DFT results

Task: estimate the rev-vdW-DF2//r2SCAN+rVV10 result for the etch step *Ta + *OH + HF(g) → *Ta-F + H2O(g) (HF turning OH into H2O) on amorphous Ta2O5 with 4.7 OH per nm² (at a site with one Ta that starts bonded to O at 1.88, O at 1.93, O at 1.98, O at 2.01, O at 2.02 and O at 2.14 Å, 1.27 nm² cell) (remark: not checked against measurements; a better way to the gas may need less; a higher saddle may lie on the way; one patch of a glass that a learned potential made; the saddle covers only a later part of the step; the surface is metastable, as it has a lower form).
Answer: overall energy barrier (largest increase from any state to a subsequent one, including desorption) 1.25 eV

Q: What does r2SCAN meta-GGA give for a Zn atom (bonded to 4 O; 3.54 Å from the defect) at an O vacancy (charge +2; the missing O was bonded to 3 Ga; nearest metals Ga at 1.7 Å, Ga at 2.1 Å, Ga at 2.7 Å, Ga at 2.7 Å and In at 3.3 Å) in amorphous InGaZnO4 (cooled at 3 K/ps) (remark: not checked against measurements; a learned potential made the glass; includes a lasting rearrangement of the glass; without the cell's charged background, about 0.2 eV higher per unit of positive charge; with the core hole its sign may differ)?
A: The initial-state chemical shift of the Zn 1s binding energy from its mean in the defect-free film is -0.64 eV and the Zn 1s binding energy shift in the initial-state approximation, relative to the same atom without the defect is -0.06 eV.

Task: estimate the LAK ΔSCF on r2SCAN geometries result for the metal atom (of those within 4 Å) whose 1s level changes most at interstitial H (charge +1) in a-In–Ga–Zn–O with cation ratio In:Ga:Zn = 1:1:2 (remark: not checked against measurements; a learned potential made the glass; without the cell's charged background, about 0.2 eV higher per unit of positive charge).
Answer: site-averaged Ga 2p CLS (7 Ga sites, site BE minus mean Ga BE in the defect-free film) 0.13 eV, lowest Ga 2p binding energy shift among 7 Ga sites with respect to the Ga average in the defect-free film -0.29 eV and Ga 2p core-level shift (CLS) from the mean Ga 2p BE of the defect-free film, maximum across the 7 sites that are Ga 0.27 eV

Q: What does r2SCAN-D4/SMD//B3LYP-D4 give for the aqueous cleavage of the Zn-O bond of Zn(OH)(H2O)2-OSn(OH)3 (a cluster model of an oxide of In, Ga, Zn or Sn, such as IGZO or ITO) by H2O2 (keeping its O-O bond) (3 further explicit waters, etchant at 1 mol/L, an alternative to the lowest path found, a path on which the metal first binds the new group) (remark: this method missed its lab check; rough, as a constrained structure stands in for a saddle; the metal has fewer neighbors than in many solids, so may react far more easily than its film; the metal may hold too few waters; ωB97M-V's barriers on metals are below measured ones; forms with a further bridge, which can be much lower, were left out)?
A: The overall free-energy barrier ΔG‡ (25 °C, largest climb from the reactants or any earlier minimum) is 23.6 kJ mol⁻¹.